DFT results

tetragonal GeO$_2$ was studied in r²SCAN, where its mean electron mass equals 0.27 electron masses.

Within r²SCAN, beta-Ga$_2$O$_3$ is found to have a mean electron mass of 0.27 electron masses. In the lab, it shows an electron mass of 0.28 m_e (β).